NaLi3I4 (Pca21) was studied in r²SCAN, where its cell volume per atom equals 35.3 Å^3/atom.